Computed values

According to HSE06 (relaxed in HSE06) + transition-state theory with r2SCAN prefactors, interstitial H in amorphous Ga-Zn-O with an Ga/Zn atomic ratio of 1/5 (number of atoms: 150, sample index: 4) (remark: a learned potential made the glass; the activation energy is too high, to judge by measurements) has a log10 D (cm²/s) at 100 °C, E_F at the CBM, with trapping in charge state -1 of -15.5, a log10 D (cm²/s) at 200 °C, E_F at the CBM, with trapping in charge state -1 of -12.6, a log10 D (cm²/s) at 300 °C, E_F at the CBM, with trapping in charge state -1 of -10.7 and a log10 D (cm²/s) at 400 °C, E_F at the CBM, with trapping in charge state -1 of -9.3.

According to HISS + transition-state theory with r2SCAN prefactors, interstitial hydrogen in amorphous indium gallium zinc oxide (In:Ga:Zn = 1:1:4) (number of atoms: 156, sample index: 3) (remark: a learned potential made the glass; the activation energy is too high, to judge by measurements) has a common logarithm of the defect's diffusion coefficient in cm² s⁻¹, charge state +1, 100 °C of -18.0, a common logarithm of the defect's diffusion coefficient in cm² s⁻¹, charge state +1, 200 °C of -14.5, a common logarithm of the defect's diffusion coefficient in cm² s⁻¹, charge state +1, 300 °C of -12.3 and a common logarithm of the defect's diffusion coefficient in cm² s⁻¹, charge state +1, 400 °C of -10.7.

At the HSE06 + transition-state theory with r2SCAN prefactors level, interstitial H in amorphous In-Ga-Zn oxide (In:Ga:Zn = 3:1:2) (168-atom sample no. 7) (remark: a learned potential made the glass; the activation energy is too high, to judge by measurements) shows a common logarithm of the defect's diffusion coefficient in cm² s⁻¹, charge state +1, 100 °C of -19.2, a common logarithm of the defect's diffusion coefficient in cm² s⁻¹, charge state +1, 200 °C of -15.2, a common logarithm of the defect's diffusion coefficient in cm² s⁻¹, charge state +1, 300 °C of -12.7 and a common logarithm of the defect's diffusion coefficient in cm² s⁻¹, charge state +1, 400 °C of -10.8.

At the HISS + transition-state theory with r2SCAN prefactors level, an O vacancy in amorphous In-Ga oxide (In:Ga = 1:2) (180-atom sample no. 7) (remark: a learned potential made the glass; not checked against measurements) shows a log10 D (cm²/s) at 100 °C, E_F at the CBM, with trapping in charge state 0 of -35.0, a log10 D (cm²/s) at 200 °C, E_F at the CBM, with trapping in charge state 0 of -27.6, a log10 D (cm²/s) at 300 °C, E_F at the CBM, with trapping in charge state 0 of -22.7 and a log10 D (cm²/s) at 400 °C, E_F at the CBM, with trapping in charge state 0 of -19.3.

According to HSE06 + transition-state theory with r2SCAN prefactors, V_O in a-In-Zn-O (In:Zn = 5:1) (number of atoms: 174, sample index: 5) (remark: a learned potential made the glass; not checked against measurements; corrected for the glass's own relaxation) has a common logarithm of the defect's diffusion coefficient in cm² s⁻¹, charge state +2, 100 °C of -14.8, a common logarithm of the defect's diffusion coefficient in cm² s⁻¹, charge state +2, 200 °C of -12.2, a common logarithm of the defect's diffusion coefficient in cm² s⁻¹, charge state +2, 300 °C of -10.5 and a common logarithm of the defect's diffusion coefficient in cm² s⁻¹, charge state +2, 400 °C of -9.4.

According to DD-PBE0 + transition-state theory with r2SCAN prefactors, O vacancy in low-density a-InGaZnO₄ (density 4.75 g/cm³) (number of atoms: 168, sample index: 6) (remark: a learned potential made the glass; not checked against measurements) has a log10 D (cm²/s) at 100 °C, E_F at the CBM, with trapping in charge state 0 of -45.6, a log10 D (cm²/s) at 200 °C, E_F at the CBM, with trapping in charge state 0 of -36.1, a log10 D (cm²/s) at 300 °C, E_F at the CBM, with trapping in charge state 0 of -29.8 and a log10 D (cm²/s) at 400 °C, E_F at the CBM, with trapping in charge state 0 of -25.4.

According to HSE06 + transition-state theory with r2SCAN prefactors, O-vacancy defect in a-In-Ga-Zn-O of metal composition In:Ga:Zn = 1:2:1 (atomic) (number of atoms: 171, sample index: 7) (remark: a learned potential made the glass; not checked against measurements) has a log10 D (cm²/s) at 100 °C, E_F at the CBM, with trapping in charge state 0 of -25.7, a log10 D (cm²/s) at 200 °C, E_F at the CBM, with trapping in charge state 0 of -20.6, a log10 D (cm²/s) at 300 °C, E_F at the CBM, with trapping in charge state 0 of -17.4 and a log10 D (cm²/s) at 400 °C, E_F at the CBM, with trapping in charge state 0 of -15.1.

According to DD-PBE0 + transition-state theory with r2SCAN prefactors, V_O in a-In-Zn-O (In:Zn = 1:5) (number of atoms: 150, sample index: 3) (remark: a learned potential made the glass; not checked against measurements; corrected for the glass's own relaxation; a lower path may be missing) has a common logarithm of the defect's diffusion coefficient in cm² s⁻¹, charge state +2, 100 °C of -17.3, a common logarithm of the defect's diffusion coefficient in cm² s⁻¹, charge state +2, 200 °C of -13.9, a common logarithm of the defect's diffusion coefficient in cm² s⁻¹, charge state +2, 300 °C of -11.8 and a common logarithm of the defect's diffusion coefficient in cm² s⁻¹, charge state +2, 400 °C of -10.3.

According to DD-PBE0 + transition-state theory with r2SCAN prefactors, O-vacancy defect in a-In-Ga-Zn-O of metal composition In:Ga:Zn = 3:2:1 (atomic) (number of atoms: 174, sample index: 8) (remark: a learned potential made the glass; not checked against measurements) has a log10 D (cm²/s) at 100 °C, E_F at the CBM, with trapping in charge state 0 of -29.8, a log10 D (cm²/s) at 200 °C, E_F at the CBM, with trapping in charge state 0 of -23.6, a log10 D (cm²/s) at 300 °C, E_F at the CBM, with trapping in charge state 0 of -19.6 and a log10 D (cm²/s) at 400 °C, E_F at the CBM, with trapping in charge state 0 of -16.7.

According to HSE06 (relaxed in HSE06) + transition-state theory with r2SCAN prefactors, O-vacancy defect in a-In-Ga-Zn-O of metal composition In:Ga:Zn = 2:1:1 (atomic) (number of atoms: 171, sample index: 7) (remark: a learned potential made the glass; not checked against measurements; corrected for the glass's own relaxation) has a log10 D (cm²/s) at 100 °C, E_F at the CBM, with trapping in charge state 0 of -18.1, a log10 D (cm²/s) at 200 °C, E_F at the CBM, with trapping in charge state 0 of -14.6, a log10 D (cm²/s) at 300 °C, E_F at the CBM, with trapping in charge state 0 of -12.4 and a log10 D (cm²/s) at 400 °C, E_F at the CBM, with trapping in charge state 0 of -10.9.

According to HSE06 (relaxed in HSE06) + transition-state theory with r2SCAN prefactors, interstitial H in amorphous In-Zn-O with an In/Zn atomic ratio of 1/1 (number of atoms: 162, sample index: 2) (remark: a learned potential made the glass; the activation energy is too high, to judge by measurements) has a common logarithm of the defect's diffusion coefficient in cm² s⁻¹, charge state +1, 100 °C of -16.9, a common logarithm of the defect's diffusion coefficient in cm² s⁻¹, charge state +1, 200 °C of -13.9, a common logarithm of the defect's diffusion coefficient in cm² s⁻¹, charge state +1, 300 °C of -11.9 and a common logarithm of the defect's diffusion coefficient in cm² s⁻¹, charge state +1, 400 °C of -10.5.

At the HISS + transition-state theory with r2SCAN prefactors level, O-vacancy defect in a-In-Ga-Zn-O of metal composition In:Ga:Zn = 1:3:2 (atomic) (number of atoms: 168, sample index: 7) (remark: a learned potential made the glass; not checked against measurements) shows a common logarithm of the defect's diffusion coefficient in cm² s⁻¹, charge state +2, 100 °C of -20.9, a common logarithm of the defect's diffusion coefficient in cm² s⁻¹, charge state +2, 200 °C of -16.7, a common logarithm of the defect's diffusion coefficient in cm² s⁻¹, charge state +2, 300 °C of -14.0 and a common logarithm of the defect's diffusion coefficient in cm² s⁻¹, charge state +2, 400 °C of -12.1.

At the HSE06 + transition-state theory with r2SCAN prefactors level, interstitial H in amorphous In-Ga-O with an In/Ga atomic ratio of 1/1 (number of atoms: 180, sample index: 4) (remark: a learned potential made the glass; the activation energy is too high, to judge by measurements) shows a log10 D (cm²/s) at 100 °C, E_F at the CBM, with trapping in charge state -1 of -18.6, a log10 D (cm²/s) at 200 °C, E_F at the CBM, with trapping in charge state -1 of -14.9, a log10 D (cm²/s) at 300 °C, E_F at the CBM, with trapping in charge state -1 of -12.5 and a log10 D (cm²/s) at 400 °C, E_F at the CBM, with trapping in charge state -1 of -10.8.

According to HSE06 + transition-state theory with r2SCAN prefactors, V_O in a-Ga-Zn-O (Ga:Zn = 2:1) (number of atoms: 168, sample index: 7) (remark: a learned potential made the glass; not checked against measurements; corrected for the glass's own relaxation) has a common logarithm of the defect's diffusion coefficient in cm² s⁻¹, charge state +2, 100 °C of -25.0, a common logarithm of the defect's diffusion coefficient in cm² s⁻¹, charge state +2, 200 °C of -20.0, a common logarithm of the defect's diffusion coefficient in cm² s⁻¹, charge state +2, 300 °C of -16.7 and a common logarithm of the defect's diffusion coefficient in cm² s⁻¹, charge state +2, 400 °C of -14.5.

At the HISS + transition-state theory with r2SCAN prefactors level, interstitial hydrogen in amorphous indium gallium zinc oxide (In:Ga:Zn = 1:4:1) (number of atoms: 174, sample index: 7) (remark: a learned potential made the glass; the activation energy is too high, to judge by measurements) shows a log10 D (cm²/s) at 100 °C, E_F at the CBM, with trapping in charge state -1 of -21.8, a log10 D (cm²/s) at 200 °C, E_F at the CBM, with trapping in charge state -1 of -17.5, a log10 D (cm²/s) at 300 °C, E_F at the CBM, with trapping in charge state -1 of -14.8 and a log10 D (cm²/s) at 400 °C, E_F at the CBM, with trapping in charge state -1 of -12.8.

At the r2SCAN + transition-state theory level, interstitial H in amorphous Ga-Zn-O with an Ga/Zn atomic ratio of 1/2 (number of atoms: 156, sample index: 1) (remark: a learned potential made the glass; the activation energy is too high, to judge by measurements) shows a log10 D (cm²/s) at 100 °C, E_F at the CBM, with trapping in charge state -1 of -17.6, a log10 D (cm²/s) at 200 °C, E_F at the CBM, with trapping in charge state -1 of -14.4, a log10 D (cm²/s) at 300 °C, E_F at the CBM, with trapping in charge state -1 of -12.2 and a log10 D (cm²/s) at 400 °C, E_F at the CBM, with trapping in charge state -1 of -10.8.

At the HSE06 (relaxed in HSE06) + transition-state theory with r2SCAN prefactors level, O-vacancy defect in a-In-Ga-Zn-O of metal composition In:Ga:Zn = 3:1:1 (atomic) (mean over samples) (remark: a learned potential made the glass; not checked against measurements) shows a common logarithm of the defect's diffusion coefficient in cm² s⁻¹, charge state +2, 100 °C of -19.1, a common logarithm of the defect's diffusion coefficient in cm² s⁻¹, charge state +2, 200 °C of -15.3, a common logarithm of the defect's diffusion coefficient in cm² s⁻¹, charge state +2, 300 °C of -12.9 and a common logarithm of the defect's diffusion coefficient in cm² s⁻¹, charge state +2, 400 °C of -11.2.

According to r2SCAN + transition-state theory, interstitial H in amorphous In-Zn oxide (In:Zn = 1:3) (153-atom sample no. 1) (remark: a learned potential made the glass; the activation energy is too high, to judge by measurements) has a common logarithm of the defect's diffusion coefficient in cm² s⁻¹, charge state +1, 100 °C of -16.2, a common logarithm of the defect's diffusion coefficient in cm² s⁻¹, charge state +1, 200 °C of -13.1, a common logarithm of the defect's diffusion coefficient in cm² s⁻¹, charge state +1, 300 °C of -11.1 and a common logarithm of the defect's diffusion coefficient in cm² s⁻¹, charge state +1, 400 °C of -9.7.

According to DD-PBE0 + transition-state theory with r2SCAN prefactors, O-vacancy defect in a-In-Ga-Zn-O of metal composition In:Ga:Zn = 1:3:6 (atomic) (number of atoms: 154, sample index: 7) (remark: a learned potential made the glass; not checked against measurements) has a log10 D (cm²/s) at 100 °C, E_F at the CBM, with trapping in charge state 0 of -44.9, a log10 D (cm²/s) at 200 °C, E_F at the CBM, with trapping in charge state 0 of -35.8, a log10 D (cm²/s) at 300 °C, E_F at the CBM, with trapping in charge state 0 of -29.9 and a log10 D (cm²/s) at 400 °C, E_F at the CBM, with trapping in charge state 0 of -25.7.

At the HSE06 + transition-state theory with r2SCAN prefactors level, O-vacancy defect in a-In-Ga-Zn-O of metal composition In:Ga:Zn = 10:1:1 (atomic) (number of atoms: 177, sample index: 7) (remark: a learned potential made the glass; not checked against measurements; the highest saddle's energy is only estimated; corrected for the glass's own relaxation) shows a common logarithm of the defect's diffusion coefficient in cm² s⁻¹, charge state +2, 100 °C of -17.5, a common logarithm of the defect's diffusion coefficient in cm² s⁻¹, charge state +2, 200 °C of -14.3, a common logarithm of the defect's diffusion coefficient in cm² s⁻¹, charge state +2, 300 °C of -12.3 and a common logarithm of the defect's diffusion coefficient in cm² s⁻¹, charge state +2, 400 °C of -10.8.

At the DD-PBE0 + transition-state theory with r2SCAN prefactors level, V_O in a-In-Ga-O (In:Ga = 3:1) (mean over samples) (remark: a learned potential made the glass; not checked against measurements) shows a common logarithm of the defect's diffusion coefficient in cm² s⁻¹, charge state +2, 100 °C of -20.6, a common logarithm of the defect's diffusion coefficient in cm² s⁻¹, charge state +2, 200 °C of -16.5, a common logarithm of the defect's diffusion coefficient in cm² s⁻¹, charge state +2, 300 °C of -13.9 and a common logarithm of the defect's diffusion coefficient in cm² s⁻¹, charge state +2, 400 °C of -12.0.

At the HISS + transition-state theory with r2SCAN prefactors level, O-vacancy defect in a-In-Ga-Zn-O of metal composition In:Ga:Zn = 4:2:3 (atomic) (number of atoms: 168, sample index: 1) (remark: a learned potential made the glass; not checked against measurements) shows a common logarithm of the defect's diffusion coefficient in cm² s⁻¹, charge state +2, 100 °C of -26.2, a common logarithm of the defect's diffusion coefficient in cm² s⁻¹, charge state +2, 200 °C of -20.6, a common logarithm of the defect's diffusion coefficient in cm² s⁻¹, charge state +2, 300 °C of -17.0 and a common logarithm of the defect's diffusion coefficient in cm² s⁻¹, charge state +2, 400 °C of -14.4.

According to DD-PBE0 + transition-state theory with r2SCAN prefactors, V_O in a-Ga-Zn-O (Ga:Zn = 1:1) (number of atoms: 162, sample index: 1) (remark: a learned potential made the glass; not checked against measurements) has a log10 D (cm²/s) at 100 °C, E_F at the CBM, with trapping in charge state 0 of -41.1, a log10 D (cm²/s) at 200 °C, E_F at the CBM, with trapping in charge state 0 of -32.7, a log10 D (cm²/s) at 300 °C, E_F at the CBM, with trapping in charge state 0 of -27.1 and a log10 D (cm²/s) at 400 °C, E_F at the CBM, with trapping in charge state 0 of -23.1.

According to HSE06 + transition-state theory with r2SCAN prefactors, H interstitial defect in amorphous Ga₂O₃ (number of atoms: 180, sample index: 5) (remark: a learned potential made the glass; the activation energy is too high, to judge by measurements) has a log10 D (cm²/s) at 100 °C, E_F at the CBM, with trapping in charge state -1 of -24.6, a log10 D (cm²/s) at 200 °C, E_F at the CBM, with trapping in charge state -1 of -19.5, a log10 D (cm²/s) at 300 °C, E_F at the CBM, with trapping in charge state -1 of -16.2 and a log10 D (cm²/s) at 400 °C, E_F at the CBM, with trapping in charge state -1 of -13.9.